Simulation summary

Task: estimate the PET-MAD-S 1.6+D3(BJ) (machine-learned potential) result for W₃MoSe₄Te₃S (Pm).
Answer: mean atomic volume 22.1 Å³/atom

Task: estimate the PBEsol result for Mg (I4/mmm).
Answer: density of states within about 0.2 eV of the Fermi energy 0.430 states/eV per atom, second-order elastic constant C11 31.64 GPa, second-order elastic constant C12 41.48 GPa, second-order elastic constant C13 35.30 GPa, second-order elastic constant C33 49.53 GPa and second-order elastic constant C44 31.57 GPa

Q: What does PBE give for MoPt₂Si₃ (Pmc2₁) (-2.25% uniaxial deformation along [001], cell otherwise fixed)?
A: The mean nearest-neighbour distance is 2.440 Å, the shortest Si–neighbor distance in the first coordination shell is 2.389 Å and the longest Si–X distance (X = first-shell neighbor) is 2.687 Å.

Q: What does PBE+D3(BJ) give for MoReS3Te (P3m1) (-1.5% biaxial strain in the (0001) plane)?
A: The strain perpendicular to the (0001) plane is 0.829 %.

Q: What does PBE give for SrHgPBr (Pmm2) (+1% uniaxial strain along [001]) (remark: without LO-TO splitting)?
A: The highest-frequency Γ mode without LO–TO splitting is 332 cm^-1.

Q: What does PBEsol give for CrCS (Pmn21) (-1% uniaxial strain along [001])?
A: The lattice parameter a is 2.894 Å, the lattice constant b is 5.252 Å, the lattice parameter c is 4.230 Å, the density is 4.962 g/cc, the mean nearest-neighbour distance is 1.797 Å and the shortest S–neighbor distance in the first coordination shell is 1.712 Å.

Task: estimate the PBE result for tetragonal tungsten disilicide (I4/mmm) (-2.25% biaxial strain in (100), no Poisson relaxation).
Answer: softest optical mode frequency at q = 0 (negative if unstable) 273.4 cm^-1

Task: estimate the LDA result for LaCuO₂ (P3m1).
Answer: density of states at the Fermi level 0.184 states/eV per atom and mean Fermi velocity ⟨v_F⟩ 1.678 10⁵ m/s